Computed values

| compound | symmetry | case | method | remark | result |
|---|---|---|---|---|---|
| In2Ga2As3Sb | R3m | +1.5% uniaxial strain along [0001] | PBEsol | - | energy difference ΔE with respect to the unstrained lattice 1.669 meV/atom; uniaxial normal stress (compression negative) 1.454 GPa |
| rhombohedral YKS2 | R-3m, #166 | ε_[11-20] = +1.5%, uniaxial | WC | - | energy difference ΔE with respect to the unstrained lattice 1.410 meV/atom; uniaxial normal stress (compression negative) 1.189 GPa |
| tetragonal Mo4Cr2NbHf | P4/mmm, #123 | uniaxial strain ∥ [001]: +2%, transverse dimensions constant | PBEsol | - | energy difference ΔE with respect to the unstrained lattice 6.584 meV/atom; uniaxial normal stress (compression negative) 7.252 GPa |
| tetragonal NbW7 | P-4m2, #115 | uniaxial strain ∥ [100]: +1.6%, transverse dimensions constant | LAK | - | energy difference ΔE with respect to the unstrained lattice 6.738 meV/atom; uniaxial normal stress (compression negative) 8.225 GPa |
| W4MoCAs4 | P3m1 | -0.75% biaxial strain in the (11-20) plane | PET-MAD-S 1.6 (machine-learned potential) | - | energy difference ΔE with respect to the unstrained lattice 2.187 meV/atom; mean in-plane stress σ∥ (positive = tensile) -3.026 GPa |
| hexagonal Al2Zn2O5 | P6_3/mmc, #194 | (10-10)-plane biaxial strain: -2% | SevenNet-l3i5 (machine-learned potential) | - | energy difference ΔE with respect to the unstrained lattice 6.958 meV/atom; mean in-plane stress σ∥ (positive = tensile) -5.272 GPa |
| rhombohedral Na2HCl | R-3m, #166 | +1% (10-10) biaxial strain, out-of-plane dimension fixed | PET-OMat-S+D3(BJ) (machine-learned potential) | - | energy difference ΔE with respect to the unstrained lattice 0.649 meV/atom; mean in-plane stress σ∥ (positive = tensile) 0.559 GPa |
| tetragonal ordered Mg0.5Zn0.5O | P-4m2, #115 | (001)-plane biaxial strain: +1.5% | PBE | - | energy difference ΔE with respect to the unstrained lattice 1.658 meV/atom; mean in-plane stress σ∥ (positive = tensile) 1.391 GPa |
| rhombohedral Ga2InScO6 | R3, #146 | (0001)-plane biaxial strain: +1.6% | MACE-MPA-0 (machine-learned potential) | - | energy difference ΔE with respect to the unstrained lattice 6.216 meV/atom; mean in-plane stress σ∥ (positive = tensile) 5.456 GPa |
| orthorhombic Nd4PbSrO8 | Amm2, #38 | +3% (010) biaxial strain, out-of-plane dimension fixed | PBE | doubtful: the reference from which the result counts may be unsound | energy difference ΔE with respect to the unstrained lattice -1.106 meV/atom |
| orthorhombic Nb2TaK3O9 | Amm2, #38 | (100)-plane biaxial strain: +1.5% | MACE-MPA-0 (machine-learned potential) | - | energy difference ΔE with respect to the unstrained lattice 2.764 meV/atom; mean in-plane stress σ∥ (positive = tensile) 2.017 GPa |
| ZrTi2CrC4 | C2/m | -0.5% biaxial strain in the (001) plane | PET-OMat-S (machine-learned potential) | - | energy difference ΔE with respect to the unstrained lattice 0.806 meV/atom; mean in-plane stress σ∥ (positive = tensile) -2.451 GPa |
| monoclinic Ge11Si | Cm, #8 | (010)-plane biaxial strain: +0.5% | GFN1-xTB (tight binding) | - | energy difference ΔE with respect to the unstrained lattice 0.496 meV/atom; mean in-plane stress σ∥ (positive = tensile) 0.642 GPa |
| rhombohedral Ti2AlCuO6 | R3, #146 | -2.25% (0001) biaxial strain, out-of-plane dimension fixed | r2SCAN | - | energy difference ΔE with respect to the unstrained lattice 18.00 meV/atom; mean in-plane stress σ∥ (positive = tensile) -13.81 GPa |
| monoclinic ZrO2 | - | (001)-plane biaxial strain: +1% | rigid-ion Morse (force field) | - | energy difference ΔE with respect to the unstrained lattice 3.912 meV/atom; mean in-plane stress σ∥ (positive = tensile) 5.296 GPa |
| monoclinic MoW2Si6 | C2/m, #12 | ε_[001] = +1.2%, uniaxial | PBE | - | energy difference ΔE with respect to the unstrained lattice 2.151 meV/atom; uniaxial normal stress (compression negative) 4.298 GPa |